First-principles data

Compound & Symmetry & System & Functional & Remark & Energy of substitution [eV] \\
\hline
Fe3Ge & Fm-3m & Co_Fe center (next to 4 Fe and 4 Ge), 1 out of 24 & r2SCAN & - & -0.5 \\
Cu2Sb-type AlMnGe & P4/nmm & Si_Ge center, 1 out of 8 & optPBE-vdW & doubtful: it includes the strain energy of another functional's geometry & -0.2 \\